Compound	Symmetry	Theory	Result
double perovskite FeSr2SbO6	P21/c	r2SCAN+U	formation energy -2.46 eV per atom
Mn5O8	C2/m	HSE	formation energy -1.81 eV per atom
AgRaO2	P4/mmm	r²SCAN	formation energy -1.51 eV per atom
NbNaN2	P63/mmc	r²SCAN	density 4.99 g/cm³; energy above competing phases 10 meV/atom; cohesive energy 5.25 eV/atom